Simulation summary

optB86b-vdW gives the As_Sn defect (site 2 of 2) in Sn3 Te4 (space group R-3m) (1 of 12 replaced) (remark: doubtful: it includes the strain energy of another functional's geometry) a substitution energy of 0.65 eV.

DFT-PBEsol gives As3 K3 Mg2 O12 Zn1 (space group C2) a V/N of 17.5 Å³/atom.

r2SCAN+SOC gives the Sn2 Sr1 Te3 (010) surface (space group C2/m) (film thickness 20.5 Å) a valence band maximum below the vacuum level of 5.01 eV.

DFT-PBEsol predicts that Ge1 Nb1 Ti1 (space group P-62m) (remark: without LO-TO splitting) has a highest phonon wavenumber at q = 0 (without LO–TO splitting) of 346 cm⁻¹.

PET-OMAD-S (machine-learned potential) predicts that In1 Nb2 Ti2 (space group C2/m) (remark: without LO-TO splitting) has a highest phonon wavenumber at q = 0 (without LO–TO splitting) of 214 cm⁻¹.

MS-B86bl predicts that the neutral Va_O defect (4-fold site) in Al3 O7 P1 (space group R3m) (33 atoms/cell) has a calculated widest band gap in the vicinity of the Fermi level of 4.762 eV and a calculated E_gap (HOMO-LUMO) of 4.762 eV.

DFT-r2SCAN predicts that the Cl_O defect in O1 Ti6 (space group C2/m) (1 of 4 replaced) has a lattice constant a of 5.138 Å, a b of 8.905 Å, a length of lattice vector c of 4.807 Å, an average nearest-neighbor distance at the 6-coordinate dopant site of 2.270 Å and a per-atom volume change ΔV/V0 of 3.163 %.

DFT-PBEsol gives the Ti_Sc defect (6-fold site) in Ir1 Sc2 (space group Fd-3m) (1 of 16 replaced) a DOS within ~0.4 eV of EF of 0.817 states/eV per atom.

DFT-HSE06 predicts that the As_S defect (site 1 of 5) in Cd5 S5 Se1 Zn1 (space group Cm) (doped with 10% arsenic) has a calculated widest band gap in the vicinity of the Fermi level of 1.031 eV, a calculated E_gap (HOMO-LUMO) of 0.000 eV, a total magnetization of the cell of 1 μ_B and a maximum site-projected spin moment of 0.328 μ_B.

r2SCAN+SOC predicts that the In_Au defect (next to 8 Au and 4 Cu) in Au4 Cu1 (space group I4/mmm) (1 of 20 replaced) (remark: doubtful: it includes the strain energy of another functional's geometry) has a substitution energy of -0.28 eV.

BEEF-vdW predicts that the Ir1 O3 Sr2 (100) surface (space group Immm) (film thickness 5.5 Å) (remark: doubtful: it includes the strain energy of another functional's geometry) has an E_surf of 1.33 J m⁻².

MS0 gives the neutral Sb_i defect in Ga7 In1 P1 Sb7 (space group Cm) (32-atom cell, chemical potentials of the pure elements) (remark: doubtful: it includes the strain energy of another functional's geometry) a defect formation energy of 2.76 eV.

DFT-PBEsol predicts that the neutral Va_Se defect (site 1 of 2) in Cd8 S3 Se3 Te2 (space group Pm) (32-atom cell, chemical potentials of the pure elements) has a defect formation energy of 2.70 eV.

SevenNet-l3i5 (machine-learned potential) predicts that the As_Sn defect in stannite silver zinc tin sulfide (1 of 4 replaced) has a substitution energy of 1.38 eV.

vdW-DF2 predicts that a 2D form of manganese disulfide (space group R-3m) (1 ML) has a DOS within ~0.2 eV of EF of 0.319 states/eV per atom, a DOS spin polarization near EF of -33.88 % and a maximum site-projected spin moment of 2.799 μ_B.

r2SCAN+D4 gives the Al3 Ga2 In1 P6 (100) surface (space group C2) (film thickness 5.9 Å) a valence band maximum below the vacuum level of 5.83 eV.